Simulation summary

## rhombohedral Cr1 Ge1 Se3 in R-3
r2SCAN+rVV10 results
electron effective mass m*: 0.56 mₑ

## tetragonal Sr2MgWO6
DFT-r2SCAN results
electron effective mass m*: 1.30 mₑ

## hexagonal Co1 In1 La3 S7 in P63
DFT-r2SCAN results
electron effective mass m*: 16.00 mₑ

## cubic ordered Ga0.75Al0.25N in P-43m
DFT-r2SCAN results
electron effective mass m*: 0.23 mₑ

## monoclinic Ag1 Br8 Fe2 Tl1 in C2/m
r2SCAN+U+rVV10 results
electron effective mass m*: 20.00 mₑ

## Fr2TiTe3O12 in R-3m
DFT-r2SCAN results
electron effective mass m*: 0.53 mₑ

## orthorhombic Br5 Cu1 Mg1 Na2 in Cmc21
r2SCAN+rVV10 results
electron effective mass m*: 0.30 mₑ

## GaPoBr in Pnnm
r2SCAN+rVV10 results
electron effective mass m*: 0.20 mₑ

## monoclinic Ag1 Br8 K3 Tl3 in C2/m
r2SCAN+rVV10 results
electron effective mass m*: 17.00 mₑ

## monoclinic Br3 N1 Y2 in C2/m
r2SCAN+rVV10 results
electron effective mass m*: 1.40 mₑ

## K2CeCdO4 in P2/m
DFT-r2SCAN results
electron effective mass m*: 29.00 mₑ

## monoclinic Cs1 H2 Rb1 Se2 in Pm
r2SCAN+rVV10 results
electron effective mass m*: 0.38 mₑ

## trigonal Ca1 Pa1 S6 Ta1 in P-31c
r2SCAN+rVV10 results
electron effective mass m*: 6.10 mₑ

## Rb6MgS4 in P63mc
r2SCAN+rVV10 results
electron effective mass m*: 0.47 mₑ

## tetragonal O5 Re1 Y2 in I4/m
DFT-r2SCAN results
electron effective mass m*: 1.10 mₑ

## monoclinic Pr1 S6 Sc3 in P21/m
DFT-r2SCAN results
electron effective mass m*: 0.79 mₑ

## triclinic Br7 In3 U1 in P1
r2SCAN+U results
electron effective mass m*: 22.00 mₑ

## tetragonal Au1 Br5 Rb2 in I4mm
r2SCAN+rVV10 results
electron effective mass m*: 0.93 mₑ

## monoclinic Pd1 Se2 in C2/c
DFT-r2SCAN results
electron effective mass m*: 0.22 mₑ

## orthorhombic ordered Sn0.5Ge0.5Se in Pmc21
r2SCAN+rVV10 results
electron effective mass m*: 0.35 mₑ

## La2CuPtO6 in P21/m
DFT-r2SCAN results
electron effective mass m*: 1.90 mₑ

## monoclinic F2 Fe1 in C2/m
r2SCAN+U results
electron effective mass m*: 0.54 mₑ

## rhombohedral Dy3 Rb3 S8 Zr1 in R-3m
r2SCAN+rVV10 results
electron effective mass m*: 0.74 mₑ

## trigonal Mg1 O6 Si1 Te1 in P-31c
DFT-r2SCAN results
electron effective mass m*: 0.53 mₑ

## trigonal Hg1 O6 Sn1 Te1 in P-31c
DFT-r2SCAN results
electron effective mass m*: 0.22 mₑ

## triclinic Ge2 Na4 Se5 in P-1
r2SCAN+rVV10 results
electron effective mass m*: 0.59 mₑ

## triclinic B6 Bi3 O14 in P1
DFT-r2SCAN results
electron effective mass m*: 2.40 mₑ

## orthorhombic Am2 Ga1 O7 Sb1 in Imma
DFT-r2SCAN results
electron effective mass m*: 3.80 mₑ

## rhombohedral Br2 Hg2 Sn1 in R-3m
r2SCAN+rVV10 results
electron effective mass m*: 0.30 mₑ

## Al2VO(BO3)2 in R32
r2SCAN+U results
electron effective mass m*: 0.55 mₑ

## rhombohedral Ge6 Mn1 Se8 in R-3
r2SCAN+rVV10 results
electron effective mass m*: 1.40 mₑ

## monoclinic C7H5MnNO5 in P21/c
r2SCAN+rVV10 results
electron effective mass m*: 11.00 mₑ